Calculated properties

| Compound | Space group | Method | Shear modulus [GPa] | Young's modulus [GPa] |
|---|---|---|---|---|
| Y15Au16Sb | Fm-3m | r2SCAN | 27 | 73 |